An In atom (neighbours O at 2.06, 2.06, 2.07 and 2.09 Å; nearest metal Ga at 3.28 Å; 3.86 Å from the defect) at an O vacancy (charge +1; the missing O was bonded to 3 In; nearest metals In at 2.1 Å, In at 2.3 Å, In at 2.5 Å, Ga at 3.2 Å and Zn at 3.6 Å) in low-density a-InGaZnO₄ (ρ = 4.75 g/cm³) was studied in HSE06 on r2SCAN geometries (remark: not checked against measurements; a learned potential made the glass; it may ionize in a larger cell; this method's Ga and In couplings were 30 to 70% too small in two measured radicals; the isotropic part lacks core polarization; this form is never the stable one in HSE06), where its isotropic ¹¹⁵In HFCC equals 252 MHz, its ¹¹⁵In hyperfine coupling tensor principal component (smallest in magnitude) equals 252 MHz, its intermediate-magnitude principal value of the ¹¹⁵In hyperfine tensor equals 252 MHz and its A_max(¹¹⁵In) (hyperfine principal value of largest magnitude) equals 253 MHz.